DFT results

Ge1 Hg1 Se1 [C2/m] was studied in r2SCAN + spin-orbit coupling (remark: The undoped crystal's own electrons and holes change the coefficient by 10 μV/K or more up to 10²⁰ per cm³ at 300 K, up to 10²⁰ at 600 K and up to 10²⁰ at 900 K, and the second set's often at heavier doping and lower temperature too. Those values, of which some even have their sign reversed, hang on the overlap, and on giving electrons and holes the same relaxation time. r2SCAN can close a real gap. HSE06 gives these bands no gap), where its intrinsic σ/τ along the most conductive axis at 300 K equals 120 ×10¹⁸ per Ω m s, its intrinsic σ/τ along the most conductive axis at 600 K equals 120 ×10¹⁸ per Ω m s, its intrinsic σ/τ along the most conductive axis at 900 K equals 130 ×10¹⁸ per Ω m s, its relaxation-time-normalized conductivity at 300 K (undoped, second-highest principal value) equals 43 ×10¹⁸ per Ω m s, its relaxation-time-normalized conductivity at 600 K (undoped, second-highest principal value) equals 45 ×10¹⁸ per Ω m s and its relaxation-time-normalized conductivity at 900 K (undoped, second-highest principal value) equals 48 ×10¹⁸ per Ω m s.